Computed values

Task: estimate the r2SCAN+rVV10 result for thorium cobalt antimonide (Th5CoSb3) (P6_3/mcm, #193).
Answer: formation energy -0.79 eV atom⁻¹

Q: What does HSE give for Y2CTe (P6_3/mmc, #194)?
A: The formation energy is -1.05 eV atom⁻¹.

Q: What does r²SCAN give for InSb4Te7 (P-3m1, #164)?
A: The formation energy is -0.17 eV atom⁻¹.

Q: What does r²SCAN give for aluminum antimonide (AlSb)?
A: The formation energy is -0.27 eV atom⁻¹.
Experiment gives AlSb (F-43m) a formation enthalpy of -50.2 kJ/mol (cubic, 298 K).

Task: estimate the r2SCAN+rVV10 result for HgCdAsBr (Pmma).
Answer: formation energy -0.42 eV atom⁻¹

Task: estimate the optB86b-vdW result for Bi2InTe4 (R-3m).
Answer: formation energy -0.23 eV atom⁻¹

Q: What does r²SCAN give for calcium copper silicide (CaCu2Si2) (I4/mmm, #139)?
A: The formation energy is -0.43 eV atom⁻¹.

Q: What does r2SCAN+rVV10 give for NaSbS2 (C2/m, #12)?
A: The formation energy is -0.79 eV atom⁻¹.

Q: What does r2SCAN+rVV10 give for Ca3AsN (Pnma, #62)?
A: The formation energy is -1.33 eV atom⁻¹.

Q: What does r2SCAN+rVV10 give for Y3As2S (Immm)?
A: The formation energy is -2.03 eV atom⁻¹.

Q: What does r2SCAN+rVV10 give for Ag3AuTe2 (I4132)?
A: The formation energy is -0.08 eV atom⁻¹.

Q: What does r²SCAN give for olivine-type Mg2SiS4?
A: The formation energy is -1.33 eV atom⁻¹.

Task: estimate the HSE result for MgZrB2O6 (R-3, #148).
Answer: formation energy -2.92 eV atom⁻¹

Q: What does r2SCAN+U+rVV10 give for Ca2MgCl6 (C2/m)?
A: The formation energy is -2.50 eV atom⁻¹.

Q: What does r²SCAN give for magnesium mercury telluride (MgHg2Te3) (Imm2, #44)?
A: The formation energy is -0.47 eV atom⁻¹.

Task: estimate the r2SCAN+rVV10 result for Ba4SiAs4 (P-43n).
Answer: formation energy -1.24 eV atom⁻¹

Task: estimate the r2SCAN+rVV10 result for SbPO4 (P2_1/m, #11).
Answer: formation energy -2.07 eV atom⁻¹

Q: What does r2SCAN+rVV10 give for calcium selenide (Ca4Se3) (Pm-3m, #221)?
A: The formation energy is -1.92 eV atom⁻¹.

Q: What does revTPSS give for intermetallic Y12Cu5In (Immm, #71)?
A: The formation energy is -0.19 eV atom⁻¹.

Task: estimate the r2SCAN+rVV10 result for aphthitalite (K3NaS2O8).
Answer: formation energy -2.08 eV atom⁻¹

Task: estimate the r²SCAN result for MgHg2Cd2Te5 (I-4m2).
Answer: formation energy -0.52 eV atom⁻¹

Q: What does r²SCAN give for Zr4BN (Imma)?
A: The formation energy is -0.91 eV atom⁻¹.

Q: What does r2SCAN+rVV10 give for RbSF5 (Pnma, #62)?
A: The formation energy is -2.18 eV atom⁻¹.

Task: estimate the r²SCAN result for scandium tin sulfide (Sc4SnS2) (Pnma, #62) (NM calculation).
Answer: formation energy -1.45 eV atom⁻¹